Computed values

Ba3LaAg4 [P4/mmm], (110) surface, 8.3 Å film | optB88-vdW (remark: doubtful: it includes the strain energy of another functional's geometry) | surface energy σ 0.76 J m-2
Y2RbCsSe4 (11-20) [P-6m2], d_slab = 8.4 Å | mBEEF (remark: doubtful: it includes the strain energy of another functional's geometry) | surface energy σ 0.45 J m-2
Pt3Mg (111) [Pm-3m], d_slab = 6.8 Å | SCAN+rVV10 (remark: doubtful: it includes the strain energy of another functional's geometry) | surface energy σ 2.03 J m-2
InCdRbCl6 (11-20) [P312], d_slab = 6.7 Å | N12 (remark: doubtful: it includes the strain energy of another functional's geometry) | surface energy σ 0.07 J m-2
HfZr3Pd2 [P4mm], (110) surface, 7.0 Å film | MS-PBEl (remark: doubtful: it includes the strain energy of another functional's geometry) | surface energy σ 1.82 J m-2
CoNbP (100) [Pnma], d_slab = 6.1 Å | PBEsol | surface energy σ 3.00 J m-2
Al4CuMo (101) [P4/mmm], d_slab = 16.9 Å | HSE06 (remark: doubtful: it includes the strain energy of another functional's geometry) | surface energy σ 1.40 J m-2
Ni [Fm-3m], (311) surface, 11.5 Å film | PET-OMat-S (machine-learned potential) | surface energy σ 2.46 J m-2; vs observed: Ni (Fm-3m): mean surface energy = 1.9 J/m²
AlTi4SiC2 (11-20) [P-6m2], d_slab = 4.5 Å | N12 (remark: doubtful: it includes the strain energy of another functional's geometry) | surface energy σ 2.66 J m-2
IrMoTi3 (001) [Cmcm], d_slab = 6.6 Å | PET-OMat-S (machine-learned potential) | surface energy σ 2.15 J m-2
Mg5Pt6In [Immm], (001) surface, 6.3 Å film | SevenNet-l3i5 (machine-learned potential) | surface energy σ 1.18 J m-2
Ru [Fm-3m], (110) surface, 8.0 Å film | r²SCAN | surface energy σ 2.92 J m-2
Au5Hf (010) [C2/m], d_slab = 7.9 Å | PBEsol | surface energy σ 1.56 J m-2
coldwellite (Ag2Pd3S), (001) face, d_slab = 7.2 Å | PBEsol | surface energy σ 1.12 J m-2
PdRh5 (110) [P4/mmm], d_slab = 7.6 Å | r²SCAN | surface energy σ 2.50 J m-2
AlAuLa (100) [Imm2], d_slab = 4.6 Å | PBEsol | surface energy σ 1.25 J m-2
Hg2Zn2S3Se [Cm], (010) surface, 8.0 Å film | r²SCAN+SOC (remark: doubtful: it includes the strain energy of another functional's geometry) | surface energy σ 0.28 J m-2
PtNb (100) [Pmma], d_slab = 11.5 Å | HSE06 (remark: doubtful: it includes the strain energy of another functional's geometry) | surface energy σ 2.40 J m-2
Pt7MnGe2 (100) [I4/mmm], d_slab = 7.9 Å | PBEsol | surface energy σ 1.82 J m-2
Ni5Ge (110) [Cmme], d_slab = 4.0 Å | HSE06 (remark: doubtful: it includes the strain energy of another functional's geometry) | surface energy σ 1.37 J m-2
WAs2 (010) [Cmc2_1], d_slab = 11.7 Å | PBEsol | surface energy σ 1.23 J m-2
LuSeO3F [P21/m], (010) surface, 6.9 Å film | PET-OMat-S (machine-learned potential) | surface energy σ 0.38 J m-2
CdS (11-20) [R3m], d_slab = 6.2 Å | PBEsol | surface energy σ 0.44 J m-2
AlGaCa6 (100) [I4/mmm], d_slab = 7.9 Å | vdW-DF-cx (remark: doubtful: it includes the strain energy of another functional's geometry) | surface energy σ 0.79 J m-2
ZnSr2GeN (010) [P2_1/m], d_slab = 3.8 Å | HSE06 (remark: doubtful: it includes the strain energy of another functional's geometry) | surface energy σ 0.61 J m-2
ZrLu2O5 (001) [Cmcm], d_slab = 16.1 Å | r²SCAN+D3(BJ) | surface energy σ 1.67 J m-2
TiHfSi4 (100) [Pmma], d_slab = 9.0 Å | LDA (remark: doubtful: it includes the strain energy of another functional's geometry) | surface energy σ 1.94 J m-2
Ga4InAsSb4 (11-20) [R3m], d_slab = 6.5 Å | HSE06 (remark: doubtful: it includes the strain energy of another functional's geometry) | surface energy σ 0.50 J m-2
HgZnSeTe [Pmn21], (100) surface, 6.4 Å film | TM (remark: doubtful: it includes the strain energy of another functional's geometry) | surface energy σ 0.26 J m-2
NiAu4Sn10 [R-3m], (0001) surface, 19.9 Å film | SOGGA (remark: doubtful: it includes the strain energy of another functional's geometry) | surface energy σ 0.49 J m-2
Bi2Ba5O2 (010) [C2/m], d_slab = 8.3 Å | MACE-MPA-0+D3(BJ) (machine-learned potential) | surface energy σ 0.48 J m-2
SnSe3 (100) [P2_1/m], d_slab = 11.2 Å | PET-MAD-S 1.6 (machine-learned potential) | surface energy σ 0.13 J m-2